DFT results

With LDA, we obtain for Sr₃Sc₂Li₂O₅Se₂ (I4/mmm) (remark: doubtful: it includes the strain energy of another functional's geometry) a ΔHf of -2.92 eV/atom. Calculations on PtAg₃ (Pm3̄m) (+1% uniaxial strain along [001]) with r²SCAN yield a computed E_gap of 0.00 eV. With r2SCAN+rVV10, we obtain for Co2RuSi2 (Fmmm) an average DOS within approximately ±0.4 eV of the Fermi level of 1.086 states/eV per atom. Calculations on InAl2PN2 (P3m1) with PET-MAD-S 1.6 (machine-learned potential) (remark: without LO-TO splitting) yield a highest phonon wavenumber at q = 0 (without LO–TO splitting) of 761 cm^-1. With r²SCAN, we obtain for YAu₅ (P6̄2m) a direction-averaged ωp of 5.736 eV, a ħω_p,ab of 5.230 eV, a Drude plasma energy ħω_p along the c axis of 6.633 eV, a product of resistivity and electron mean free path, averaged over directions of 12.87 10⁻¹⁶ Ω m², a resistivity–mean free path product in the basal plane of 14.51 10⁻¹⁶ Ω m² and a ρ0 × λ (∥ c) of 10.50 10⁻¹⁶ Ω m². Calculations on MgCdAs₄ (P222₁) (2 + 2 superlattice) with r²SCAN yield an average volume per atom of 24.8 Å^3/atom. With r2SCAN+D3(BJ), we obtain for HgHCl (P1) a hole effective mass mh* harmonically averaged over directions of 2.151 m0, a polycrystalline shear modulus in the Voigt-Reuss-Hill approximation of 4.24 GPa, a Hill-averaged Young's modulus of 10.81 GPa, a VRH Poisson's ratio of 0.276 and a speed of sound (longitudinal, polycrystalline) of 1.547 km s⁻¹. Calculations on Pt₂Ag₃Au₃ (Fmmm) with LAK yield an average DOS within approximately ±0.4 eV of the Fermi level of 0.306 states/eV per atom.